Calculated properties

We ran DFT (PBEsol) on SrBa$_{4}$Se$_{4}$S (Immm, no. 71) and found that its hole mass (harmonic mean over directions) is 0.449 m_e.

When Au$_{2}$CdGeS$_{4}$ (Pmn2$_{1}$, no. 31) ((100) in-plane biaxial strain of +1.6%, no out-of-plane cell relaxation) is calculated with r2SCAN meta-GGA, the mean distance to the nearest neighbour is 2.299 Å, the shortest distance from Cd to its first shell of neighbours is 2.545 Å and the longest distance from Cd to its first shell of neighbours is 3.010 Å.

We ran PET-MAD-S 1.6+D3(BJ) (machine-learned potential) on WMoSSe$_{2}$Te (P3m1, no. 156) ((0001) in-plane biaxial strain of -1%) and found that its energy relative to the unstrained cell is 2.695 meV/atom and its mean in-plane stress, positive in tension is -2.095 GPa.

We ran MACE-MPA-0 (machine-learned potential) on CaPdCl4 (I4/mcm) and found that its lowest optical phonon at the zone centre (negative if imaginary) is 61.53 cm⁻¹.

When RaPdCl$_{6}$ (R$\bar{3}$m, no. 166) is calculated with DFT (PBEsol), the elastic constant C13 is 19.03 GPa, the elastic constant C33 is 70.20 GPa, the elastic constant C44 is 12.64 GPa, the Poisson's ratio (Hill average) is 0.313, the longitudinal speed of sound in a polycrystal is 2.975 km/s and the transverse speed of sound in a polycrystal is 1.553 km/s.

We ran PET-OMat-S (machine-learned potential) on Ba$_{2}$AgCu$_{4}$Sb$_{3}$ (P$\bar{4}$m2, no. 115) and found that its volume is 23.3 Å³/atom.

We ran HSE06 hybrid DFT on La$_{4}$Pt$_{3}$Au (Pmm2, no. 25) (remark: doubtful: it includes the strain energy of another functional's geometry) and found that its energy of formation is -1.16 eV/atom.

When Hf$_{3}$VCo$_{4}$ (P4/mmm, no. 123) is calculated with HSEsol, the theoretical band gap is 0.00 eV.